First-principles data

Within DD-r2SCAN, vanadium (V, which isn't a vacancy) on Si's site next to interstitial H in 4H-SiC (space group P63mc) (on the quasi-cubic site of Si, net spin 1 μB at charge +1 and 2 μB at charge 0) (remark: from an extrapolated curve; such barriers missed their lab check, and real ones can be far lower) is found to have a classical hole capture barrier at charge 0 from the configuration coordinate diagram of 0.71 eV.